DFT results

r2SCAN gives AgGa5Al6 (C2/m) a modulus of rigidity (G) of 16.4 GPa, a Young's modulus E of 46.0 GPa, a lateral contraction ratio ν of 0.40, a mass density of 5.17 g/cc, a hydrostatic bulk modulus of 77.2 GPa and a universal elastic anisotropy index of 0.75. r2SCAN predicts that intermetallic LaCoGa5 (P4/mmm) has a modulus of rigidity (G) of 56.0 GPa, a Young's modulus E of 138 GPa, a lateral contraction ratio ν of 0.23, a mass density of 7.01 g/cc, a hydrostatic bulk modulus of 85.0 GPa and a universal elastic anisotropy index of 0.04. r2SCAN gives intermetallic ScCoBi (F-43m) a modulus of rigidity (G) of 51.8 GPa, a Young's modulus E of 129 GPa, a lateral contraction ratio ν of 0.24, a mass density of 8.52 g/cc, a hydrostatic bulk modulus of 83.9 GPa and a universal elastic anisotropy index of 0.04. r2SCAN+U gives thulium chromium oxide (TmCrO4) (I4122) a modulus of rigidity (G) of 56.1 GPa, a Young's modulus E of 150 GPa, a lateral contraction ratio ν of 0.33, a mass density of 6.24 g/cc, a hydrostatic bulk modulus of 148 GPa and a universal elastic anisotropy index of 1.7.